Calculations on a solute B atom at the [1-10] symmetric tilt CSL boundary Σ27(115) in fcc Cu (one solute atom per 1.00 nm²) with r2SCAN meta-GGA (remark: this method missed its lab check) yield a solute binding energy at the most stable site relative to an interstitial site in bulk Cu, negative if bound of -1.01 eV.

Calculations on the Al–N complex (Al_Ga–N_i) in GaN (charge +1, Cs symmetry, atom: the defect's Al, with 4 N as neighbours) with r2SCAN meta-GGA yield a highest local vibrational mode (LVM) frequency with only this atom allowed to move of 510 cm⁻¹, a single-atom vibrational frequency along the axis of intermediate stiffness with all other atoms frozen of 491 cm⁻¹ and an Einstein wavenumber along the softest principal axis (all other atoms fixed) of 431 cm⁻¹.

Calculations on a Ga atom (bonded to 6 O at 1.93 to 2.30 Å) in amorphous In-Ga oxide (In:Ga = 2:1) (defect-free, quenched sample 8) with r2SCAN meta-GGA (remark: such values missed their lab check; a learned potential made the glass) yield a C_Q(⁷¹Ga) of 20.8 MHz and a quadrupolar asymmetry parameter η_Q of 0.40.

With r2SCAN meta-GGA, we obtain for a Ge dangling bond (backed by two Ge and one O) with added Cl near the interface of Al2O3 on Ge(001) (0.2 Å into the Ge from interface 2, the lower (001) face of Ge against Al2O3) (remark: one site in one model; one charge is only metastable; a lower structure may be missing; the same calculation in HSE06 missed its lab check) a Fermi energy relative to the Ge VBM at which charge states 0 and -1 are equally stable of 0.59 eV, a Fermi energy relative to the Ge VBM at which charge states 0 and -2 are equally stable of 0.52 eV and a Fermi energy relative to the Ge VBM at which charge states -1 and -2 are equally stable of 0.45 eV.

Calculations on an oxygen–zirconium divacancy (V_O–V_Zr) in ordered Hf0.5Zr0.5O2 (Pc) (on the O site with 2 Hf + 1 Zr neighbours at a mean 2.11 Å, net spin 1 μB at charge +1 and 0 μB at charge 0, in a metastable form at charge 0) with DD-r2SCAN (remark: such values missed their lab check) yield a full width at half maximum of the emission band at 0 K for electron capture at charge +1 of 0.62 eV.

Calculations on a 2-atom Au cluster on Si(111), with one CH3 on each top Si atom (lowest form found, unreacted with the surface) with rev-vdW-DF2 (remark: the same calculation in r2SCAN+rVV10 missed its lab check; may include a change of the surface itself; an atom lies within the surface; includes the cost of raising sunken adatoms to the surface; the intact adatom is only metastable) yield an average adatom–adatom binding energy per atom of the cluster, isolated-adatom reference (positive = attractive) of 1.08 eV and a binding energy of one atom to the rest of the adsorbed cluster, relative to an isolated adatom (positive if bound) of 2.16 eV.

Calculations on an O atom (bonded to 2 In and 1 Ga; 3.58 Å from the defect) at interstitial H (charge +1; as a hydroxyl; nearest metals Ga at 2.4 Å, In at 2.6 Å, Zn at 2.7 Å, Ga at 2.9 Å and Zn at 3.4 Å) in amorphous InGaZnO4 of low density (5.24 g/cm³) with r2SCAN meta-GGA (remark: not checked against measurements; a learned potential made the glass; without the cell's charged background, about 0.2 eV higher per unit of positive charge; with the core hole its sign may differ) yield an initial-state ΔBE(O 1s) vs. the O mean in the defect-free film of 0.00 eV and an initial-state O 1s core-level shift (CLS) from the same atom's binding energy in the pristine structure of 0.02 eV.

Calculations on the reaction Ir(EtCp)(chd)* → Ir(cyclo[C(CH2CH2)CHCHCHCH])(chd)* + H* on Ir(100) (chd: 1,3-cyclohexadiene) with harmonic transition-state theory on optB88-vdW//rev-vdW-DF2 (remark: the same calculation in rev-vdW-DF2 missed its lab check on barriers) yield a log10 of the reactive sticking probability at 300 °C of 0.0.

With HSE06//r2SCAN+rVV10, we obtain for the reaction O(surface) + H2S(g) → S(surface) + H2O(g) on initially bare α-quartz SiO2(0001), closed by siloxane bridges, after replacing 1.4 O per nm² by S (1.44 nm² cell) (remark: not checked against measurements) a mean reaction energy between zero coverage and this coverage of 1.66 eV and a mean energy change of the reaction on going from 0.7 nm⁻² to this coverage of 1.65 eV.

With rev-vdW-DF2 with spin-orbit coupling, we obtain for a heterobilayer of PtSSe over ZrS2, stacked AbC BaC, with atomic planes Se, Pt, S from the bottom up in the upper layer (sites lettered from the bottom, anions in capitals, strained to a common lattice) (remark: not checked against measurements; rough, as the gap is nearly or fully closed) an E_VBM − E_vac (top-side vacuum, k at 0.41 of Γ→K) of -6.436 eV, a fraction of the VBM probability density in layer 1 from the bottom of 1 %, a fraction of the VBM probability density in layer 2 from the bottom of 99 %, a conduction band edge at M with respect to the vacuum level above the slab of -6.294 eV, a share of the CBM partial charge density in layer 1 from the bottom of 99 % and a share of the CBM partial charge density in layer 2 from the bottom of 1 %.

Calculations on hcp Ru (11-24)[1-100] symmetric tilt grain boundary containing Mg (one solute atom per 0.65 nm²) with r2SCAN meta-GGA (remark: only its sign was checked against measurements; the host has moments that may be an artifact) yield a Rice-Wang change in work of separation per solute atom, solute at its most stable site on either fracture surface (negative if embrittling) of -1.46 eV and a work of separation with solute minus that without, per area (solute at the most stable site of either fracture surface) of -0.36 J m-2.

Calculations on one CO2 molecule in amorphous GeSe2 (at one cell's lowest site, centred 3.15 Å from the nearest atom of the undisturbed glass, closest contact C to Se 3.34 Å, at rest) with r2SCAN+rVV10 (remark: a learned potential made the glass) yield a Bader charge q_mol of the molecule of -0.07 e, a maximum intramolecular bond length d_max of 1.170 Å, a Δr_max of the host atoms of 0.20 Å and a strain energy E_strain of the host glass of 0.02 eV.

Calculations on Ir at the Σ3 (112)[1-10] symmetric tilt grain boundary in bcc Mo (substituting for Mo 1.4 Å from the boundary plane, one solute atom per 0.73 nm²) with r2SCAN meta-GGA (remark: this method missed its lab check) yield an impurity segregation energy with respect to the substitutional position in bulk Mo (negative = attractive) of -0.57 eV.

Calculations on an O vacancy with added NH near the Al2O3/Si(001) interface (0.2 Å into the amorphous Al2O3 from interface 1, the upper (001) face of Si against Al2O3) with HSE06 hybrid DFT (remark: one site in one model; the passivant doesn't stay bonded at the defect; its rebonding leaves an atom further out short of a bond) yield a total spin moment in charge state -1 of 1 μ_B and a largest local magnetic moment by Hirshfeld analysis, on Si, charge state -1 of 0.52 μ_B.

With r2SCAN+rVV10, we obtain for rock salt ZnO with Y on 12.5% of the cation sites and compensating vacancies on 6.25% of the cation sites (stress-free, one quasi-random Zn39Y6O48 cell) (remark: not checked against measurements) an a of 4.340 Å.

Calculations on atomic N adsorbed on the clean InAs(110) surface (coverage 0.64 per nm²) with r2SCAN+rVV10 (remark: a bond of the surface opens) yield a net Bader charge of the adsorbate of -1.40 e, a ΔE_vac on adsorption of -0.02 eV and an absolute value of the Hirshfeld magnetic moment on the adsorbate of 0.28 μ_B.